DFT results

YNiGe in Pnma, neutral Ni-on-Ge antisite, 24-atom cell by HSE06 => density of states N(E) averaged over approximately EF ± 0.4 eV 0.423 states/eV per atom
TaW7 in Pm-3, Hf substituting for Ta, 1 in 8 by HSEsol (remark: doubtful) => density of states N(E) averaged over approximately EF ± 0.4 eV 0.407 states/eV per atom